crystal & symmetry & method & result \\
\hline
SrSn(SO4)2 & P-3 & r²SCAN & Sn 5s electron count per atom (filled states) 1.9; band center ε_5s − E_VBM of occupied Sn states -3.24 eV; Sn 5p electron count per atom (filled states) 0.8; band center ε_5p − E_VBM of occupied Sn states -5.52 eV; S 3p electron count per atom (filled states) 1.2; band center ε_3p − E_VBM of occupied S states -6.69 eV \\
TlUSeS2 & Pmmn & r2SCAN+rVV10 & Tl 6s electron count per atom (filled states) 1.9; band center ε_6s − E_VBM of occupied Tl states -4.09 eV; Tl 6p electron count per atom (filled states) 1.0; U 6d electron count per atom (filled states) 2.6; U 5f electron count per atom (filled states) 2.8; band center ε_5f − E_VBM of occupied U states -1.21 eV \\
Sc8CN3 & R-3m & r²SCAN & Sc 3d electron count per atom (filled states) 1.7; barycentre of the filled part of the Sc 3d band referenced to the Fermi energy -2.12 eV; C 2p electron count per atom (filled states) 3.5; barycentre of the filled part of the C 2p band referenced to the Fermi energy -2.69 eV; N 2p electron count per atom (filled states) 4.2; barycentre of the filled part of the N 2p band referenced to the Fermi energy -4.30 eV \\
La2NI3 & C2/m & r2SCAN+rVV10 & I 5p electron count per atom (filled states) 5.2; band center ε_5p − E_VBM of occupied I states -1.65 eV \\
Ca3PaPu2N6 & C2/m & r²SCAN & Pa 6d electron count per atom (filled states) 2.0; barycentre of the filled part of the Pa 6d band referenced to the Fermi energy -3.60 eV; Pa 5f electron count per atom (filled states) 1.5; barycentre of the filled part of the Pa 5f band referenced to the Fermi energy -2.45 eV; Pu 6d electron count per atom (filled states) 1.6; barycentre of the filled part of the Pu 6d band referenced to the Fermi energy -3.31 eV \\
FeRh4Ga3 & P4/mmm & r²SCAN & Fe 3d electron count per atom (filled states) 6.4; barycentre of the filled part of the Fe 3d band referenced to the Fermi energy -4.08 eV; Rh 4d electron count per atom (filled states) 8.4; barycentre of the filled part of the Rh 4d band referenced to the Fermi energy -3.20 eV; Ga 4s electron count per atom (filled states) 1.0; barycentre of the filled part of the Ga 4s band referenced to the Fermi energy -8.14 eV \\
Ag5SeF2 & Cm & r²SCAN & Ag 4d electron count per atom (filled states) 9.9; barycentre of the filled part of the Ag 4d band referenced to the Fermi energy -3.99 eV; Se 4p electron count per atom (filled states) 4.7; barycentre of the filled part of the Se 4p band referenced to the Fermi energy -3.51 eV; F 2p electron count per atom (filled states) 5.7; barycentre of the filled part of the F 2p band referenced to the Fermi energy -4.66 eV \\
Y2MgGeO6 & R-3 & r²SCAN & Y 4d electron count per atom (filled states) 1.2; band center ε_4d − E_VBM of occupied Y states -2.38 eV; Ge 4s electron count per atom (filled states) 0.5; band center ε_4s − E_VBM of occupied Ge states -6.97 eV; Ge 4p electron count per atom (filled states) 0.9; band center ε_4p − E_VBM of occupied Ge states -4.20 eV \\
MoSbO5 & P2_1/c & r2SCAN+U & Mo 4d electron count per atom (filled states) 3.5; band center ε_4d − E_VBM of occupied Mo states -4.23 eV; Sb 5s electron count per atom (filled states) 0.6; band center ε_5s − E_VBM of occupied Sb states -9.24 eV; Sb 5p electron count per atom (filled states) 1.0; band center ε_5p − E_VBM of occupied Sb states -5.93 eV \\
C15H16N2O3 & P-1 & r2SCAN+rVV10 & C 2p electron count per atom (filled states) 2.7; band center ε_2p − E_VBM of occupied C states -4.86 eV; H 1s electron count per atom (filled states) 0.6; band center ε_1s − E_VBM of occupied H states -6.07 eV; O 2p electron count per atom (filled states) 4.5; band center ε_2p − E_VBM of occupied O states -3.32 eV \\
Na3VO2(HIO6)·5H2O & P-1 & r2SCAN+rVV10 & V 3d electron count per atom (filled states) 2.9; band center ε_3d − E_VBM of occupied V states -2.70 eV; H 1s electron count per atom (filled states) 0.4; band center ε_1s − E_VBM of occupied H states -6.26 eV; I 5p electron count per atom (filled states) 1.5; band center ε_5p − E_VBM of occupied I states -5.84 eV \\
BaSr4Cu2N4 & P4/ncc & r²SCAN & Ba 5p electron count per atom (filled states) 6.0; band center ε_5p − E_VBM of occupied Ba states -13.41 eV; Cu 3d electron count per atom (filled states) 9.5; band center ε_3d − E_VBM of occupied Cu states -2.75 eV; N 2p electron count per atom (filled states) 4.7; band center ε_2p − E_VBM of occupied N states -1.72 eV \\
CsMn(CO3)2 & P-1 & r2SCAN+U & Cs 5p electron count per atom (filled states) 6.0; band center ε_5p − E_VBM of occupied Cs states -6.66 eV; Mn 3d electron count per atom (filled states) 4.9; band center ε_3d − E_VBM of occupied Mn states -3.48 eV; C 2p electron count per atom (filled states) 1.4; band center ε_2p − E_VBM of occupied C states -6.53 eV \\
NbSbTe4 & Cmc2_1 & r2SCAN+rVV10 & Nb 4d electron count per atom (filled states) 4.3; barycentre of the filled part of the Nb 4d band referenced to the Fermi energy -3.01 eV; Sb 5s electron count per atom (filled states) 1.8; barycentre of the filled part of the Sb 5s band referenced to the Fermi energy -9.73 eV; Sb 5p electron count per atom (filled states) 3.0; Te 5s electron count per atom (filled states) 1.9 \\
Sc2Pt4GaAl & Amm2 & r²SCAN & Ga 4p electron count per atom (filled states) 2.3; barycentre of the filled part of the Ga 4p band referenced to the Fermi energy -3.81 eV; Al 3p electron count per atom (filled states) 2.2; barycentre of the filled part of the Al 3p band referenced to the Fermi energy -3.89 eV \\
RbSn2VBr8 & P-1 & r2SCAN+U+rVV10 & Rb 4p electron count per atom (filled states) 6.0; band center ε_4p − E_VBM of occupied Rb states -9.96 eV; Sn 5s electron count per atom (filled states) 1.9; band center ε_5s − E_VBM of occupied Sn states -4.84 eV; Sn 5p electron count per atom (filled states) 1.5; V 3d electron count per atom (filled states) 3.5 \\
Rb2ReBr4F2 & C2/m & r2SCAN+rVV10 & Rb 4p electron count per atom (filled states) 6.0; band center ε_4p − E_VBM of occupied Rb states -10.05 eV; Re 5d electron count per atom (filled states) 4.9; band center ε_5d − E_VBM of occupied Re states -3.06 eV; Br 4p electron count per atom (filled states) 5.4; band center ε_4p − E_VBM of occupied Br states -2.55 eV \\
La2PtCu & Pmc2_1 & r²SCAN & Cu 3d electron count per atom (filled states) 9.7; barycentre of the filled part of the Cu 3d band referenced to the Fermi energy -3.15 eV \\
RbSrRhF6 & Imma & r²SCAN & Rb 4p electron count per atom (filled states) 6.0; band center ε_4p − E_VBM of occupied Rb states -8.92 eV; Rh 4d electron count per atom (filled states) 7.1; band center ε_4d − E_VBM of occupied Rh states -1.96 eV; F 2p electron count per atom (filled states) 5.7; band center ε_2p − E_VBM of occupied F states -3.85 eV \\
Sr2PdZn3Ga4 & P-4m2 & r²SCAN & Pd 4d electron count per atom (filled states) 9.4; barycentre of the filled part of the Pd 4d band referenced to the Fermi energy -3.21 eV; Zn 3d electron count per atom (filled states) 9.9; barycentre of the filled part of the Zn 3d band referenced to the Fermi energy -7.51 eV; Ga 4s electron count per atom (filled states) 1.5; barycentre of the filled part of the Ga 4s band referenced to the Fermi energy -6.22 eV \\
La6CN2 & C2/m & r2SCAN+rVV10 & N 2p electron count per atom (filled states) 3.8; barycentre of the filled part of the N 2p band referenced to the Fermi energy -3.36 eV \\
Zr2Co2In & P4/mbm & r²SCAN & In 5p electron count per atom (filled states) 2.5; barycentre of the filled part of the In 5p band referenced to the Fermi energy -2.64 eV \\
YAuGa2 & Cmcm & r²SCAN & Y 4d electron count per atom (filled states) 2.2; barycentre of the filled part of the Y 4d band referenced to the Fermi energy -2.92 eV; Au 5d electron count per atom (filled states) 9.5; barycentre of the filled part of the Au 5d band referenced to the Fermi energy -5.63 eV; Ga 4s electron count per atom (filled states) 1.1; barycentre of the filled part of the Ga 4s band referenced to the Fermi energy -7.14 eV \\
RbP2IO8 & C2/m & r²SCAN & Rb 4p electron count per atom (filled states) 6.0; band center ε_4p − E_VBM of occupied Rb states -8.22 eV; P 3p electron count per atom (filled states) 1.1; band center ε_3p − E_VBM of occupied P states -5.33 eV; I 5p electron count per atom (filled states) 2.1; band center ε_5p − E_VBM of occupied I states -7.81 eV \\